Task: estimate the PBEsol, with HSE06's band energies result for chalcopyrite CuBS₂ (carriers: electrons).
Answer: electron mobility along the highest-mobility axis (full matrix elements) 940 cm² V⁻¹ s⁻¹, basal-plane electron mobility (tetragonal, trigonal or hexagonal crystal) 940 cm² V⁻¹ s⁻¹, electron mobility along [001] (tetragonal) or [0001] (trigonal or hexagonal) 530 cm² V⁻¹ s⁻¹, electron mobility weighted by the density-of-states effective mass to the power 3/2 230 cm² V⁻¹ s⁻¹, electron momentum relaxation time 200 fs and n-type Seebeck coefficient magnitude predicted by that model for 10¹⁸ carriers/cm³ 340 uV/K

Task: estimate the PBEsol, with HSE06's band energies result for cubic yttrium carbide Y₄C₃ [I4̄3d] (carriers: electrons).
Answer: electron mobility along the highest-mobility axis (full matrix elements) 120 cm² V⁻¹ s⁻¹, electron mobility weighted by the density-of-states effective mass to the power 3/2 80 cm² V⁻¹ s⁻¹, electron momentum relaxation time 25 fs, n-type Seebeck coefficient magnitude predicted by that model for 10¹⁸ carriers/cm³ 420 uV/K, relative contribution of acoustic phonons to the resistivity for conduction electrons, to the nearest 5 per cent 15 % and HSE06 electron DOS effective mass 0.75 m_e

Q: What does PBEsol, with HSE06's band energies give for chalcopyrite copper gallium sulfide (carriers: both)?
A: The electron mobility along the highest-mobility axis (full matrix elements) is 930 cm² V⁻¹ s⁻¹, the basal-plane electron mobility (tetragonal, trigonal or hexagonal crystal) is 930 cm² V⁻¹ s⁻¹, the electron mobility along [001] (tetragonal) or [0001] (trigonal or hexagonal) is 830 cm² V⁻¹ s⁻¹, the electron mobility weighted by the density-of-states effective mass to the power 3/2 is 80 cm² V⁻¹ s⁻¹, the electron momentum relaxation time is 110 fs and the n-type Seebeck coefficient magnitude predicted by that model for 10¹⁸ carriers/cm³ is 240 uV/K.

Task: estimate the PBEsol, with HSE06's band energies result for rhombohedral indium aluminum oxide InAl₃O₆ [R3] (carriers: electrons).
Answer: electron mobility along the highest-mobility axis (full matrix elements) 210 cm² V⁻¹ s⁻¹, basal-plane electron mobility (tetragonal, trigonal or hexagonal crystal) 210 cm² V⁻¹ s⁻¹, electron mobility along [001] (tetragonal) or [0001] (trigonal or hexagonal) 180 cm² V⁻¹ s⁻¹, electron mobility weighted by the density-of-states effective mass to the power 3/2 47 cm² V⁻¹ s⁻¹, electron momentum relaxation time 44 fs and n-type Seebeck coefficient magnitude predicted by that model for 10¹⁸ carriers/cm³ 320 uV/K

Task: estimate the PBEsol, with HSE06's band energies result for orthorhombic Zn₂AlAsSe₂ [Cmc2₁] (carriers: electrons).
Answer: electron mobility along the highest-mobility axis (full matrix elements) 1100 cm² V⁻¹ s⁻¹, electron mobility weighted by the density-of-states effective mass to the power 3/2 52 cm² V⁻¹ s⁻¹, electron momentum relaxation time 83 fs, n-type Seebeck coefficient magnitude predicted by that model for 10¹⁸ carriers/cm³ 210 uV/K, relative contribution of acoustic phonons to the resistivity for conduction electrons, to the nearest 5 per cent 0.00 % and HSE06 electron DOS effective mass 0.14 m_e

Q: What does PBEsol, with HSE06's band energies give for monoclinic GaGeO₂N [C2/m] (carriers: electrons)?
A: The electron mobility along the highest-mobility axis (full matrix elements) is 600 cm² V⁻¹ s⁻¹, the electron mobility weighted by the density-of-states effective mass to the power 3/2 is 72 cm² V⁻¹ s⁻¹, the electron momentum relaxation time is 81 fs, the n-type Seebeck coefficient magnitude predicted by that model for 10¹⁸ carriers/cm³ is 270 uV/K, the relative contribution of acoustic phonons to the resistivity for conduction electrons, to the nearest 5 per cent is 5 % and the HSE06 electron DOS effective mass is 0.26 m_e.

Q: What does PBEsol, with HSE06's band energies give for MoSe2 [P-6m2] (carriers: electrons)?
A: The electron mobility along the highest-mobility axis (full matrix elements) is 290 cm² V⁻¹ s⁻¹, the basal-plane electron mobility (tetragonal, trigonal or hexagonal crystal) is 230 cm² V⁻¹ s⁻¹, the electron mobility along [001] (tetragonal) or [0001] (trigonal or hexagonal) is 290 cm² V⁻¹ s⁻¹, the n-type weighted mobility is 460 cm² V⁻¹ s⁻¹, the electron momentum relaxation time is 88 fs and the n-type Seebeck coefficient magnitude predicted by that model for 10¹⁸ carriers/cm³ is 460 uV/K.

Task: estimate the PBEsol, with HSE06's band energies result for rhombohedral tungsten sulfoselenide (WSeS) [R3m] (carriers: electrons) (remark: not converged).
Answer: electron mobility along the highest-mobility axis (full matrix elements) 630 cm² V⁻¹ s⁻¹, basal-plane electron mobility (tetragonal, trigonal or hexagonal crystal) 630 cm² V⁻¹ s⁻¹, electron mobility along [001] (tetragonal) or [0001] (trigonal or hexagonal) 520 cm² V⁻¹ s⁻¹, n-type weighted mobility 730 cm² V⁻¹ s⁻¹ and electron momentum relaxation time 180 fs

Q: What does PBEsol, with HSE06's band energies give for tetragonal mercury zinc beryllium selenide HgZn₂BeSe₄ [I4̄2m] (carriers: electrons)?
A: The electron mobility along the highest-mobility axis (full matrix elements) is 600 cm² V⁻¹ s⁻¹, the basal-plane electron mobility (tetragonal, trigonal or hexagonal crystal) is 600 cm² V⁻¹ s⁻¹, the electron mobility along [001] (tetragonal) or [0001] (trigonal or hexagonal) is 440 cm² V⁻¹ s⁻¹, the electron mobility weighted by the density-of-states effective mass to the power 3/2 is 33 cm² V⁻¹ s⁻¹, the electron momentum relaxation time is 51 fs and the n-type Seebeck coefficient magnitude predicted by that model for 10¹⁸ carriers/cm³ is 240 uV/K.

Q: What does PBEsol, with HSE06's band energies give for beta-silicon carbide (carriers: electrons)?
A: The electron mobility along the highest-mobility axis (full matrix elements) is 2300 cm² V⁻¹ s⁻¹, the electron mobility weighted by the density-of-states effective mass to the power 3/2 is 1200 cm² V⁻¹ s⁻¹, the electron momentum relaxation time is 370 fs, the n-type Seebeck coefficient magnitude predicted by that model for 10¹⁸ carriers/cm³ is 390 uV/K, the relative contribution of acoustic phonons to the resistivity for conduction electrons, to the nearest 5 per cent is 50 % and the HSE06 electron DOS effective mass is 0.66 m_e.

Q: What does PBEsol, with HSE06's band energies give for rhombohedral lithium holmium selenide LiHoSe₂ [R3̄m] (carriers: electrons)?
A: The electron mobility along the highest-mobility axis (full matrix elements) is 83 cm² V⁻¹ s⁻¹, the basal-plane electron mobility (tetragonal, trigonal or hexagonal crystal) is 83 cm² V⁻¹ s⁻¹, the mobility of electrons parallel to the crystallographic c axis is 66 cm² V⁻¹ s⁻¹, the electron mobility weighted by the density-of-states effective mass to the power 3/2 is 84 cm² V⁻¹ s⁻¹, the electron momentum relaxation time is 18 fs and the n-type Seebeck coefficient magnitude predicted by that model for 10¹⁸ carriers/cm³ is 460 uV/K.

Q: What does PBEsol, with HSE06's band energies give for Li2PrGaS4 [I-42m] (carriers: electrons)?
A: The electron mobility along the highest-mobility axis (full matrix elements) is 10 cm² V⁻¹ s⁻¹, the basal-plane electron mobility (tetragonal, trigonal or hexagonal crystal) is 10 cm² V⁻¹ s⁻¹, the electron mobility along [001] (tetragonal) or [0001] (trigonal or hexagonal) is 8 cm² V⁻¹ s⁻¹, the electron mobility weighted by the density-of-states effective mass to the power 3/2 is 42 cm² V⁻¹ s⁻¹, the electron momentum relaxation time is 5 fs and the n-type Seebeck coefficient magnitude predicted by that model for 10¹⁸ carriers/cm³ is 580 uV/K.

Task: estimate the PBEsol, with HSE06's band energies result for Sc4C3 [I-43d] (carriers: electrons).
Answer: electron mobility along the highest-mobility axis (full matrix elements) 250 cm² V⁻¹ s⁻¹, electron mobility weighted by the density-of-states effective mass to the power 3/2 270 cm² V⁻¹ s⁻¹, electron momentum relaxation time 55 fs, n-type Seebeck coefficient magnitude predicted by that model for 10¹⁸ carriers/cm³ 440 uV/K, relative contribution of acoustic phonons to the resistivity for conduction electrons, to the nearest 5 per cent 5 % and HSE06 electron DOS effective mass 1.05 m_e

Task: estimate the PBEsol, with HSE06's band energies result for cubic calcium gallate (CaGa₂O₄) [Fd3̄m] (carriers: electrons).
Answer: electron mobility along the highest-mobility axis (full matrix elements) 240 cm² V⁻¹ s⁻¹, electron mobility weighted by the density-of-states effective mass to the power 3/2 43 cm² V⁻¹ s⁻¹, electron momentum relaxation time 45 fs, n-type Seebeck coefficient magnitude predicted by that model for 10¹⁸ carriers/cm³ 290 uV/K, relative contribution of acoustic phonons to the resistivity for conduction electrons, to the nearest 5 per cent 0.00 % and HSE06 electron DOS effective mass 0.32 m_e

Task: estimate the PBEsol, with HSE06's band energies result for tetragonal BeSi₅C₄N₂ [P4̄m2] (carriers: electrons).
Answer: electron mobility along the highest-mobility axis (full matrix elements) 1400 cm² V⁻¹ s⁻¹, basal-plane electron mobility (tetragonal, trigonal or hexagonal crystal) 1300 cm² V⁻¹ s⁻¹, mobility of electrons parallel to the crystallographic c axis 1400 cm² V⁻¹ s⁻¹, electron mobility weighted by the density-of-states effective mass to the power 3/2 750 cm² V⁻¹ s⁻¹, electron momentum relaxation time 260 fs and n-type Seebeck coefficient magnitude predicted by that model for 10¹⁸ carriers/cm³ 400 uV/K

Task: estimate the PBEsol, with HSE06's band energies result for alpha-PbO2-type GeO2 [Pbcn] (carriers: electrons).
Answer: electron mobility along the highest-mobility axis (full matrix elements) 580 cm² V⁻¹ s⁻¹, electron mobility weighted by the density-of-states effective mass to the power 3/2 69 cm² V⁻¹ s⁻¹, electron momentum relaxation time 79 fs, n-type Seebeck coefficient magnitude predicted by that model for 10¹⁸ carriers/cm³ 270 uV/K, relative contribution of acoustic phonons to the resistivity for conduction electrons, to the nearest 5 per cent 5 % and HSE06 electron DOS effective mass 0.25 m_e

Task: estimate the PBEsol, with HSE06's band energies result for cubic boron arsenide [F4̄3m] (carriers: electrons).
Answer: electron mobility along the highest-mobility axis (full matrix elements) 1600 cm² V⁻¹ s⁻¹, electron mobility weighted by the density-of-states effective mass to the power 3/2 2100 cm² V⁻¹ s⁻¹, electron momentum relaxation time 270 fs, n-type Seebeck coefficient magnitude predicted by that model for 10¹⁸ carriers/cm³ 450 uV/K, relative contribution of acoustic phonons to the resistivity for conduction electrons, to the nearest 5 per cent 75 % and HSE06 electron DOS effective mass 1.18 m_e

Task: estimate the PBEsol, with HSE06's band energies result for rhombohedral indium gallium oxide In₃GaO₆ [R3] (carriers: electrons).
Answer: electron mobility along the highest-mobility axis (full matrix elements) 480 cm² V⁻¹ s⁻¹, basal-plane electron mobility (tetragonal, trigonal or hexagonal crystal) 480 cm² V⁻¹ s⁻¹, electron mobility along [001] (tetragonal) or [0001] (trigonal or hexagonal) 400 cm² V⁻¹ s⁻¹, electron mobility weighted by the density-of-states effective mass to the power 3/2 45 cm² V⁻¹ s⁻¹, electron momentum relaxation time 57 fs and n-type Seebeck coefficient magnitude predicted by that model for 10¹⁸ carriers/cm³ 250 uV/K

Task: estimate the PBEsol, with HSE06's band energies result for zinc-blende BP [F-43m] (carriers: both).
Answer: electron mobility along the highest-mobility axis (full matrix elements) 1700 cm² V⁻¹ s⁻¹, electron mobility weighted by the density-of-states effective mass to the power 3/2 2600 cm² V⁻¹ s⁻¹, electron momentum relaxation time 300 fs, n-type Seebeck coefficient magnitude predicted by that model for 10¹⁸ carriers/cm³ 460 uV/K, relative contribution of acoustic phonons to the resistivity for conduction electrons, to the nearest 5 per cent 85 % and HSE06 electron DOS effective mass 1.32 m_e

Task: estimate the PBEsol, with HSE06's band energies result for TbBiO3 [R-3] (carriers: electrons).
Answer: electron mobility along the highest-mobility axis (full matrix elements) 71 cm² V⁻¹ s⁻¹, basal-plane electron mobility (tetragonal, trigonal or hexagonal crystal) 27 cm² V⁻¹ s⁻¹, mobility of electrons parallel to the crystallographic c axis 71 cm² V⁻¹ s⁻¹, electron mobility weighted by the density-of-states effective mass to the power 3/2 29 cm² V⁻¹ s⁻¹, electron momentum relaxation time 16 fs and n-type Seebeck coefficient magnitude predicted by that model for 10¹⁸ carriers/cm³ 410 uV/K

Task: estimate the PBEsol, with HSE06's band energies result for rhombohedral thallium thulium telluride TlTmTe₂ [R3̄m] (carriers: electrons).
Answer: electron mobility along the highest-mobility axis (full matrix elements) 58 cm² V⁻¹ s⁻¹, basal-plane electron mobility (tetragonal, trigonal or hexagonal crystal) 58 cm² V⁻¹ s⁻¹, electron mobility along [001] (tetragonal) or [0001] (trigonal or hexagonal) 39 cm² V⁻¹ s⁻¹, n-type weighted mobility 210 cm² V⁻¹ s⁻¹, electron momentum relaxation time 18 fs and n-type Seebeck coefficient magnitude predicted by that model for 10¹⁸ carriers/cm³ 560 uV/K

Task: estimate the PBEsol, with HSE06's band energies result for cubic GeSi₄S₆ [F4̄3m] (carriers: both).
Answer: electron mobility along the highest-mobility axis (full matrix elements) 340 cm² V⁻¹ s⁻¹, electron mobility weighted by the density-of-states effective mass to the power 3/2 51 cm² V⁻¹ s⁻¹, electron momentum relaxation time 61 fs, n-type Seebeck coefficient magnitude predicted by that model for 10¹⁸ carriers/cm³ 290 uV/K, relative contribution of acoustic phonons to the resistivity for conduction electrons, to the nearest 5 per cent 0.00 % and HSE06 electron DOS effective mass 0.28 m_e

Q: What does PBEsol, with HSE06's band energies give for trigonal Be₄GeO₆ [P3] (carriers: electrons)?
A: The electron mobility along the highest-mobility axis (full matrix elements) is 140 cm² V⁻¹ s⁻¹, the basal-plane electron mobility (tetragonal, trigonal or hexagonal crystal) is 120 cm² V⁻¹ s⁻¹, the mobility of electrons parallel to the crystallographic c axis is 140 cm² V⁻¹ s⁻¹, the electron mobility weighted by the density-of-states effective mass to the power 3/2 is 51 cm² V⁻¹ s⁻¹, the electron momentum relaxation time is 41 fs and the n-type Seebeck coefficient magnitude predicted by that model for 10¹⁸ carriers/cm³ is 360 uV/K.

Task: estimate the PBEsol, with HSE06's band energies result for KPrCd2S4 [P-3m1] (carriers: electrons).
Answer: electron mobility along the highest-mobility axis (full matrix elements) 160 cm² V⁻¹ s⁻¹, basal-plane electron mobility (tetragonal, trigonal or hexagonal crystal) 160 cm² V⁻¹ s⁻¹, electron mobility along [001] (tetragonal) or [0001] (trigonal or hexagonal) 130 cm² V⁻¹ s⁻¹, electron mobility weighted by the density-of-states effective mass to the power 3/2 18 cm² V⁻¹ s⁻¹, electron momentum relaxation time 21 fs and n-type Seebeck coefficient magnitude predicted by that model for 10¹⁸ carriers/cm³ 270 uV/K